Simulation summary

[r2SCAN+rVV10] Pca2_1 HfO2:(Al,Sc) with 3.12% Al and 3.12% Sc on the cation sublattice and 1.56% charge-compensating V_O on the O sublattice, stress-free, one quasi-random Hf30AlScO63 cell, uniform polarization reversal through the tetragonal structure: average relative displacement of anions and cations on polarization reversal = 0.536 Å, effective charge per anion over the polarization reversal path = -1.93 e
[LAK with a full core hole on r2SCAN geometries] amorphous oxide with a metal composition of In:Ga:Zn = 1:3:6, O atom (of those within 4 Å) whose 1s level changes most at an O vacancy (charge +2) (remark: such values missed their lab check; a learned potential made the glass; some sites aren't minima in HSE06; some sites include a lasting rearrangement of the glass): mean O K-edge absorption onset over the 4 sites bonded to 1 In, 1 Ga and 2 Zn (cross-section threshold 0.25 Mb, 1 eV broadening, calibrated to the measured ZnO peak) = 532.07 eV, site-averaged O K-edge XANES centroid (17 sites, range 528–548 eV, broadening 1 eV, aligned to the experimental ZnO peak) = 538.52 eV, center of gravity of the O K-edge absorption spectrum between 528 and 548 eV (broadened by 1 eV, calibrated against the measured peak of ZnO, lowest of 17 sites) = 538.09 eV, O K-edge absorption centroid (528–548 eV, 1 eV broadening, calibrated to the measured ZnO peak, maximum over 17 sites) = 538.97 eV, dispersion (1 s.d.) of oxygen K-edge X-ray absorption centroids across 17 sites = 0.24 eV, E_centroid (O K-edge XAS, 528–548 eV, 1 eV broadening, calibrated to expt. ZnO peak, avg. of the 3 sites bonded to 2 Ga + 1 Zn) = 538.60 eV
[HSE06 (partly with r2SCAN force constants) + T-matrix and Boltzmann transport] cubic AlP, point defect Y_Al, neutral, 1e20 defects/cm³ (remark: the same calculation in r2SCAN missed its lab check; from a small supercell, whose images affect the defect strongly): mean rate of pure mass-difference scattering of phonons by defects at 1 THz = 0.21 ns⁻¹, mean rate of pure mass-difference scattering of phonons by defects at 1.5 THz = 1.4 ns⁻¹, mean rate of pure mass-difference scattering of phonons by defects at 2 THz = 7.7 ns⁻¹, mean rate of pure mass-difference scattering of phonons by defects at 3 THz = 160 ns⁻¹, mean rate of pure mass-difference scattering of phonons by defects at 4 THz = 72 ns⁻¹, mean rate of pure mass-difference scattering of phonons by defects at 6 THz = 46 ns⁻¹
[r2SCAN+rVV10] gadolinium-doped HfO2 in the polar Pca2_1 phase, Gd on 12.5% of cation sites with compensating V_O on 3.12% of O sites, (001) film at -2% biaxial strain, one quasi-random Hf28Gd4O62 cell (remark: not checked against measurements): mean static relative permittivity at constant strain = 20.8, ε_⊥ (static, normal to the film plane, fixed strain) = 23.3, average high-frequency dielectric constant ε_∞ = 4.64, static relative permittivity ε_r along the long axis a at constant strain = 18.5, strain-clamped static dielectric constant ε_bb = 20.7, low-frequency dielectric constant along [001], the polar axis, at constant strain = 23.3
[scalar-relativistic LDA] an isolated pair of neutral Ga and Sn atoms, lowest electronic state found, spin-unrestricted (remark: unlike r2SCAN's): net number of unpaired spins at a separation of 0.35 Å = 3
[r2SCAN meta-GGA] amorphous In-Zn oxide (In:Zn = 1:5), Zn atom (neighbours O at 1.88, 1.93 and 1.95 Å; H at 1.74 Å; nearest metal Zn at 2.92 Å; 1.74 Å from the defect) at interstitial H (charge 0; as H on metal; nearest metals Zn at 1.7 Å, Zn at 1.7 Å, Zn at 2.4 Å, Zn at 2.5 Å and Zn at 2.9 Å) (remark: a learned potential made the glass; the structure isn't a minimum in HSE06; the isotropic part lacks core polarization; this form is never the stable one in HSE06): ⁶⁷Zn isotropic hf coupling = -36.1 MHz, smallest-magnitude principal value of the ⁶⁷Zn hyperfine tensor = -20.1 MHz, ⁶⁷Zn hyperfine coupling A_yy (intermediate-magnitude principal value) = -40.7 MHz, zinc-67 principal hyperfine parameter A of largest magnitude = -47.6 MHz
[B2GP-PLYP-D3(BJ)//ωB97X-D3(BJ)] gas-phase EI fragmentation pathway GeF2(OH)2 + e⁻ → GeF(OH)2 + F⁺ + 2e⁻ (remark: not checked against measurements): 0 K thermochemical threshold energy = 22.78 eV
[harmonic transition-state theory on optB88-vdW//rev-vdW-DF2] CHC(O)CC(C)O* + O* → CC(O)CC(C)O* + OH* on Mo(321) (remark: the same calculation in rev-vdW-DF2 missed its lab check on barriers): log₁₀(k_1/s⁻¹), forward step, per site with θ = 1 for each adsorbed reactant, T = 200 °C = -3.6, log₁₀(k_1/s⁻¹), forward step, per site with θ = 1 for each adsorbed reactant, T = 300 °C = -0.6, log₁₀(k_1/s⁻¹), forward step, per site with θ = 1 for each adsorbed reactant, T = 400 °C = 1.5, log₁₀(k_−1/s⁻¹), reverse step, per site with θ = 1 for each reacting adsorbate, T = 300 °C = 6.3
[transition-state theory on optB88-vdW//r2SCAN+rVV10] clean (0001) facet of Ru, RuO4 adsorbed on a full inhibitor layer of aniline (bound by aniline → C6H6N* + ½ H2; 1.9 per nm²), less one molecule per cell,, 1.57 nm² cell, gas at 10 Pa (remark: not checked against measurements; with estimated vibrations): lg θ_eq for molecular adsorption at 250 °C, with no reactions considered = 0.0
[r2SCAN+rVV10] Si(100)-(2×1), with one H on each dimer atom, after replacing 3.4 H per nm² by F, reaction H(surface) + HF(g) → F(surface) + H2(g), 1.18 nm² cell (remark: this method missed its lab check on metals): integral reaction energy at this coverage, averaged from zero coverage = -1.01 eV, mean reaction energy between 1.7 nm⁻² and this coverage = -1.00 eV
[r2SCAN+rVV10 on rescaled r2SCAN geometries] TiAl3 in I4/mmm, interstitial Cl, under 1 bar each of HCl and H2, if no compound forms (remark: not checked against measurements): base-10 logarithm of the solid solubility of chlorine at 100 °C in atoms per matrix atom = -66.3, base-10 logarithm of the solid solubility of chlorine at 400 °C in atoms per matrix atom = -39.1, base-10 logarithm of the solid solubility of chlorine at 800 °C in atoms per matrix atom = -26.4
[r2SCAN+rVV10] pristine monoclinic HfO2(-111), C atom (bonded to 3 H and Si; one of 3 alike) of intact adsorbed SiMe3(NMe2), coverage 0.76 per nm²: C-H bond distance = 1.09 Å, C-Si bond distance = 1.87 Å, vertical distance above the highest heavy atom of the adsorbate-free surface = 4.3 Å
[r2SCAN meta-GGA] amorphous oxide with a metal composition of In:Ga:Zn = 3:1:1, In atom (bonded to 5 O; 2.87 Å from the defect) at an O vacancy holding one H (charge +1; as H on metal; the missing O was bonded to 3 In and 1 Ga; nearest metals Ga at 2.0 Å, In at 2.3 Å, In at 2.4 Å, In at 2.5 Å and In at 2.9 Å) (remark: such values missed their lab check, which had only other elements; a learned potential made the glass): C_Q(¹¹⁵In) = 188 MHz, EFG tensor asymmetry = 0.51
[harmonic transition-state theory on rev-vdW-DF2] the reaction CHCHC* → CHC* + CH* on Si-terminated TaSi2(10-12) (remark: this method missed its lab check on barriers; the surface itself rearranges; a much lower path may exist): 200 °C forward rate constant, log10(k/s⁻¹) = -5.6, 300 °C forward rate constant, log10(k/s⁻¹) = -2.3, 400 °C forward rate constant, log10(k/s⁻¹) = 0.0
[ωB97X-D3(BJ)] the gas-phase reaction Hf(CH3O)3Cp + cyclo[NHSiH2NHSiH2] → Hf(cyclo[NSiH2NHSiH2])(CH3O)3 + CpH, second reactant: a molecular model of a silazane ring of two Si; surface modeled: silicon nitride: distance between the Hf and C atoms of the reacting bond in the first reactant = 2.51 Å, Mayer bond order of the first reactant's reacting hafnium–carbon bond = 1.56, Hirshfeld stockholder charge of the first reactant's hafnium atom = 0.73 e
[PW6B95-D3(BJ)//ωB97X-D3(BJ)] the gas-phase protolysis NbBr5 + HCl → NbBr4Cl + HBr (remark: the same calculation in ωB97M-V missed its lab check on activation energies): activation enthalpy ΔH‡ at 298 K for the singlet pathway from isolated reactants = 15.5 kJ mol⁻¹
[r2SCAN+rVV10 with HSE06 band edges] In3AlAs4 in P-43m, B on Al's site, an ordered alloy: only stable charge state q = 0.00 e
[BEEF-vdW on rev-vdW-DF2 geometries] bare monoclinic ZrO2(-111), ordered monolayer of the phosphonic acid C12H27O3P (R-PO(OH)2 → RPO3H* + H*, R = dodecyl, H* on a surface anion) (remark: not checked against measurements; a small difference, which magnifies errors; at one density or more, a proton has passed between the heads, so the equation gives their average form; at one density or more, protons moved, so the layer isn't quite the equation's product): differential reaction energy per molecule from 2.25 to 4.51 molecules/nm² (negative = favorable) = -1.6 eV
[LC-ωPBE-D3(BJ)/SMD//B3LYP-D4] the aqueous cleavage of the Si-N bond of Si(OSiH3)2(OH)-NHSiH3 (a cluster model of silicon oxynitride) by F⁻, 3 further explicit waters, etchant at 1 mol/L, associative path (remark: this method missed its lab check): relative free energy ΔG of the adduct INT3 at 25 °C with the separated reactants as reference = 47.7 kJ mol⁻¹, ΔG of the product complex vs. separated reactants (25 °C) = 16.5 kJ mol⁻¹
[optB88-vdW//rev-vdW-DF2] CH3NCH* → CH2NCH* + H* step on ruthenium/silicon-terminated CsCl-type RuSi(110) (remark: the same calculation in rev-vdW-DF2 missed its lab check): activation energy from the adsorbed reactant = 1.33 eV
[PBEsol + Kubo-Greenwood] TaC in Fm-3m, randomly placed Al atoms on Ta sites, 12.0 per 100 lattice sites, or 24% of the Ta sites, atoms at rest, averaged over directions (remark: not checked against measurements): residual (zero-temperature) resistivity = 48.6 micro-ohm cm, ratio of residual resistivity ρ_0 to defect content = 4.0 μΩ cm per % of sites
[RPBE//rev-vdW-DF2] decomposition of surface-bound SiCl3N(CH3)2 to surface-bound N(CH3)2 and SiCl3 on silicon-terminated C54-TiSi2(111) (remark: only an estimate, as no saddle converged; the reactant is unbound in this method, so this means little): activation energy from the adsorbed reactant = 1.64 eV
[r2SCAN meta-GGA] amorphous Ga-Zn-O with Ga:Zn = 2:1, Ga atom (neighbours O at 1.84, 1.85, 1.88 and 1.94 Å; nearest metal Ga at 2.75 Å; 2.06 Å from the defect) at an O vacancy (charge +1; the missing O was bonded to 3 Ga; nearest metals Ga at 1.9 Å, Ga at 2.1 Å, Ga at 2.4 Å, Ga at 2.8 Å and Zn at 3.1 Å) (remark: not checked against measurements; a learned potential made the glass; this method's Ga and In couplings were 30 to 70% too small in two measured radicals; the isotropic part lacks core polarization; this form is never the stable one in HSE06): A_iso(⁶⁹Ga) = 146 MHz, ⁶⁹Ga principal hyperfine coupling (smallest in magnitude) = 131 MHz, intermediate-magnitude ⁶⁹Ga A-tensor principal component = 134 MHz, ⁶⁹Ga hyperfine principal value (largest in magnitude) = 172 MHz
[r2SCAN-D4//ωB97X-D3(BJ)] gaseous SiH3(hmds), name: (bis(trimethylsilyl)amino)silane (remark: not checked against measurements): vertical ionization potential = 8.31 eV, adiabatic ionization energy (AIE) = 7.98 eV
[PBE0-D3(BJ)//ωB97X-D3(BJ)] gaseous CHF2Br, name: bromodifluoromethane (remark: not checked against measurements): EA (adiabatic, anion made up of loosely associated fragments) = 0.87 eV
[ωB97X-D3(BJ)] the reactant complex of the gas-phase abstraction Rh(acac)(cod) + OH → Rh(cyclo[CH2CH2CHCHCH2CHCHCH])(acac) + H2O, doublet; acac: acetylacetonate, cod: 1,5-cyclooctadiene: d(C–H) for the bond broken by the reaction = 1.10 Å, MBO(C–H) for the bond broken during the reaction = 0.94, d(O–H) for the bond formed by the reaction = 3.96 Å, Mayer bond order of the new O–H bond made by the reaction = 0.00
[scalar-relativistic Hartree-Fock] single gas-phase pair of neutral Kr and Tl atoms, lowest electronic state found, relative to the separate atoms (remark: not checked against measurements; lacks spin-orbit coupling, which matters here): energy relative to the separated atoms at R = 1.1 Å = 172.4 eV, energy relative to the separated atoms at R = 1.2 Å = 115.3 eV, energy relative to the separated atoms at R = 1.3 Å = 78.74 eV, energy relative to the separated atoms at R = 1.4 Å = 54.69 eV, energy relative to the separated atoms at R = 1.5 Å = 38.46 eV, energy relative to the separated atoms at R = 1.6 Å = 27.31 eV
[ωB97M-V//r2SCAN+rVV10] atomic O adsorbed on bare rutile SnO2(110), coverage 0.78 per nm² (remark: not checked against measurements; depends on the slab's thickness): energy of adsorption, negative when adsorption is favorable = -2.12 eV, adsorption energy with respect to 1/2 O2(g) = 0.55 eV
[scalar-relativistic CCSD(T)] single gas-phase pair of neutral Zn and Sb atoms, lowest electronic state found, relative to the separate atoms (remark: not checked against measurements): energy relative to the separated atoms at R = 1.4 Å = 27.93 eV, energy relative to the separated atoms at R = 1.5 Å = 18.29 eV, energy relative to the separated atoms at R = 1.6 Å = 11.97 eV, energy relative to the separated atoms at R = 1.8 Å = 4.984 eV, energy relative to the separated atoms at R = 2 Å = 1.952 eV, energy relative to the separated atoms at R = 2.2 Å = 1.012 eV
[PBE0-D3(BJ)] gaseous NbCl5(OH2): magnitude of the dipole moment = 2.86 D, orbital energy of the HOMO = -8.58 eV, computed HOMO–LUMO gap = 4.58 eV, zero-point vibrational energy (ZPVE) = 84.3 kJ mol⁻¹, S°_298 = 455 J/(mol K), harmonic vibrational frequency of the most intense IR band = 390 cm⁻¹
[PBE0-D3(BJ)/SMD//B3LYP-D4 with no outer waters] aqueous conversion of [Cr(C2H7NO)(H2O)5]³⁺ (octahedral, quartet, ligand bound by 1 alcohol O, protonated at amine N) to [Cr(C2H8NO)(OH)(H2O)4]³⁺ (octahedral, quartet, ligand bound by 1 alcohol OH, protonated at amine N and coordinated alcohol O), balanced by liquid water; ligand, in any protonation state: ethanolamine (remark: not checked against measurements): standard Gibbs energy change at 25 °C = 0.1 kJ mol⁻¹
[a mean-field microkinetic model on r2SCAN+rVV10//rev-vdW-DF2 (worse than guessing on published processes)] thermal Ir ALD on Ir(111) using Ir(EtCp)(CO)2 followed by O2 and then CH3OH, doses: 10 Pa for 2 s then 100 Pa for 10 s then 100 Pa for 10 s, with 5 s purges (remark: this model missed its lab check; the precursor already loosens a ligand as it lands; the model has no sink for the precursor's carbon, so any that stays limits growth; self-limited growth, with solid C favoured; growth that counts as self-limited may still rise with the dose): net Ir atom uptake per ALD cycle at 300 °C = 0.22 atoms/nm²